Calculated properties

## Y at the Σ13 (510)[001] symmetric tilt grain boundary in bcc Mo, substituting on the most open Mo site, one solute atom per 0.76 nm²
r2SCAN results
remark: this method missed its lab check
energy change on moving the solute from a substitutional site in bulk Mo to the segregation site: -2.25 eV

## cobalt segregated at the Mo(110)∥Ti(0001) coincidence interface, one solute atom per 1.05 nm², matched at 15:14 surface cells, rotated by 0.4°, Ti strained by 1.4% and -0.6%
RPBE results
remark: not checked against measurements; an idealized interface, with no sites tried inside the Ti; the partner has distorted
ΔE_seg for the most stable segregation site, bulk Mo substitutional reference (negative = attractive): -1.79 eV

## Zr at the coincidence interface of Mo(110) with TiN(001), substituting for Mo 3.2 Å from the interface plane, one solute atom per 0.84 nm², matched at 12:10 surface cells, rotated by 26.2°, TiN strained by -1.9% and -4.1%
r2SCAN results
remark: not checked against measurements; an idealized interface, with no sites tried inside the TiN
energy change on moving the solute from a substitutional site in bulk Mo to the segregation site: -0.51 eV